Simulation summary

Q: What does r²SCAN give for the La2Be2GeAs(0001) surface in #186?
A: The surface energy is 1.23 J/m².

Q: What does r²SCAN give for triberyllium dinitride in #164?
A: The formation energy is -0.99 eV per atom.
In experiments on Be3N2 (Ia-3), the formation enthalpy is -558.6 kJ/mol (298 K).